First-principles data

PET-OMat-S (machine-learned potential) gives NbW5IrPt in Pmm2 a volume of 16 Å³/atom.

r2SCAN+D3(BJ) gives a 2D sheet of Ga4 S3 Se1 (uniaxial strain of -0.8% in the sheet plane, transverse to the shortest primitive vector) (remark: doubtful) an electron affinity of 3.6 eV.

CHGNet 0.3.0+D3(BJ) (machine-learned potential) gives Cd1 O2 Sn1 in P4mm (at 1 GPa) (remark: doubtful: it relaxed to a cell whose proportions differ from the given one's by over 8%) a lowest optical phonon at the zone centre (negative if imaginary) of 103.9 cm⁻¹.

PBE+U gives Cr8 Mg1 O16 Zn3 in Cm a magnetic moment of 0.0 μB/atom.

GGA-PBE gives Ge1 Pd1 Pt3 Si3 in Pm (uniaxial [010] strain of +2%) a density of states within about 0.2 eV of the Fermi level of 0.246 states/eV per atom.

GGA-PBEsol gives Nb1 Ru2 Ta1 in P4mm (under biaxial strain of +1.5% in the (110) plane) (remark: doubtful) an energy relative to the unstrained cell of 6.873 meV/atom.

PET-OMAD-S (machine-learned potential) predicts that B2 TiRu in Pm-3m (under biaxial strain of -1.6% in the (001) plane) has a lowest optical phonon at the zone centre (negative if imaginary) of 227.3 cm⁻¹.

PBE+D3(BJ) gives SbInSe2Te in R3m a volume of 27 Å³/atom.

MACE-MPA-0 (machine-learned potential) predicts that Ag2 Ge1 Pb1 Se4 in I-4 (uniaxial [110] strain of -1%) has a volume of 30 Å³/atom.

GGA-PBEsol gives Ge1 O8 Si3 in Cmmm a lattice constant a of 6.010 Å, a lattice constant b of 6.051 Å, a lattice constant c of 5.493 Å, a density of 4.736 g/cm³ and a mean distance to the nearest neighbour of 1.789 Å.

HSE03 predicts that O8 Si1 Ti3 in P2/m has a theoretical smallest direct gap of 2.753 eV.

SCAN gives In1 P1 in P4/mmm a theoretical band gap of 0.0 eV. In experiments on In1 P1 (F-43m), the band gap is 1.34 eV (298 K).

RPBE+D3 gives Al1 In1 P2 in Pmn2$_{1}$ a volume of 23 Å³/atom.

GGA-PBEsol gives GaAlP2 in P3m1 (-1% uniaxial strain along [11-20]) (remark: without LO-TO splitting) a highest zone-center phonon of 439 cm-1.

GGA-PBE gives Hf1 Si1 Ti1 in P6$_{3}$/mmc (under biaxial strain of +2.4% in the (0001) plane) a lowest optical phonon at the zone centre (negative if imaginary) of 98.92 cm⁻¹.

PBE+D4 predicts that Al3 As1 P1 Sb1 in Cm has a shear modulus (Hill average) of 39.06 GPa, a Young's modulus (Hill average) of 98.71 GPa, a Poisson's ratio (Hill average) of 0.264, a Vickers hardness (empirical estimate) of 5.898 GPa and a longitudinal speed of sound in a polycrystal of 5.822 km/s.

r2SCAN+D3(BJ) predicts that Au1 F4 Sc1 in Cmmm has an electron effective mass of 0.74 m_e.

PET-MAD-S 1.6 (machine-learned potential) predicts that NaCl-type TlI (remark: doubtful: it includes the strain energy of another functional's geometry) has an energy relative to the CsCl type structure of -11.17 meV/atom.

GGA-PBEsol predicts that vacancy-ordered double perovskite Cs$_{2}$TeCl$_{6}$ (uniaxial [110] strain of -1%) has a lowest optical phonon at the zone centre (negative if imaginary) of 42.90 cm⁻¹, a mean electronic relative permittivity of 3.406 and a long-wavelength refractive index (mean over directions) of 1.846.

MACE-MPA-0 (machine-learned potential) predicts that Nb1 O5 Ta1 in Pm (remark: doubtful) has a volume of 14 Å³/atom.

GGA-PBE gives Ga2PAs in P3m1 a bulk modulus of 68 GPa.

r²SCAN gives Li1 Na5 S6 in Amm2 (remark: doubtful: it includes the strain energy of another functional's geometry) a formation energy of -1.0 eV/atom.

PW91 gives Cu1 Pt1 in P-6m2 (remark: doubtful) a density of states within about 0.2 eV of the Fermi level of 0.437 states/eV per atom.

GGA-PBEsol gives O6 Pb2 Sn1 Ti1 in I4mm (under biaxial strain of -0.5% in the (001) plane) a strain normal to the (001) plane of 0.538 %.

DFT-LDA gives O3 Sr1 Ti1 in Amm2 (uniaxially strained by +1.6% along [100], zero transverse strain) a mean electronic relative permittivity of 6.250 and a long-wavelength refractive index (mean over directions) of 2.500. Experiment gives unstrained O3 Sr1 Ti1 (Pm-3m) an electronic permittivity of 6.1 (refractive index squared). Experiment gives unstrained O3 Sr1 Ti1 (cubic, Pm-3m) a refractive index of 2.38 (at 656.3 nm).

DFT-LDA predicts that Br1 I2 Pb1 Rb1 in P4/mmm (at 3 GPa) has an electron effective mass of 0.12 m_e.

GGA-PBEsol predicts that L11 NiCu in R-3m (at 4.5 GPa) (remark: doubtful) has a density of states within about 0.2 eV of the Fermi level of 0.830 states/eV per atom.

AM05 predicts that a sheet of RuFeCl6 has a largest spin moment on one atom of 3.756 μB.

PET-MAD-S 1.6 (machine-learned potential) predicts that NaCl-type SrS (uniaxially strained by +3% along [001], zero transverse strain) has an energy relative to the unstrained cell of 8.193 meV/atom and a uniaxial stress, positive in tension of 2.962 GPa.

PBE0 predicts that S1 Te1 W1 in R3m (at 4 GPa) has a theoretical smallest direct gap of 2.555 eV.

GGA-PBE gives Pb2NbTiO6 in P4/mmm a lattice constant a of 4.030 Å, a lattice constant c of 8.059 Å, a density of 8.263 g/cm³ and a mean distance to the nearest neighbour of 2.156 Å.

SevenNet-0 (machine-learned potential) predicts that δ-WC ([1-100], [11-20] shear strain component = +1.2%) has a lowest optical phonon at the zone centre (negative if imaginary) of 400.9 cm⁻¹.